We ran B2GP-PLYP-D3(BJ)//ωB97X-D3(BJ) on the gas-phase dissociative electron attachment e⁻ + LaMe → La + CH3⁻ (remark: not checked against measurements; spin-contaminated; an atom's spin-orbit lowering may be too small) and found that its thermochemical threshold energy at 0 K is 2.71 eV. When an isolated Cu adatom on one Ru layer pseudomorphic with Rh(111) is calculated with PBEsol (remark: the added element's arrangement is assumed), the distance to the nearest Ru atom (at the easiest hop's saddle) is 2.41 Å, the height above the clean surface's outermost atom (at the easiest hop's saddle) is 1.93 Å, the Bader charge (at the easiest hop's saddle) is 0.10 e and the magnitude of its Hirshfeld spin moment (at the easiest hop's saddle) is 0.00 μB. We ran RPBE//rev-vdW-DF2 on the elementary step Mo(NH)(CO)* → Mo(CO)* + NH* on the Mo/N termination of β-Mo2N(001) and found that its activation barrier from the adsorbed reactant is 0.92 eV. When the reaction HexSH → C6H13S* + H* (by S-H scission; HexSH = hexanethiol) on bare (111) face of copper (in-plane cell area 0.88 nm²) is calculated with rev-vdW-DF2//r2SCAN+rVV10 (remark: not checked against measurements), the reaction energy (from the separated reactants to the adsorbed products, with the surface annealed) is -1.62 eV.